DFT results

r2SCAN + T-matrix and Boltzmann transport predicts that substitutional Pt on the Si site (Pt(Si)) in 3C-silicon carbide in F-43m (charge +2, no free-carrier scattering) (remark: this method missed its lab check on dopants that give free carriers; the defect's scattering is probably a little low) has a defect concentration n_d that lowers κ_L by 10% at 300 K of 1.9e+18 cm⁻³ and a defect concentration n_d that lowers κ_L by 50% at 300 K of 4e+19 cm⁻³.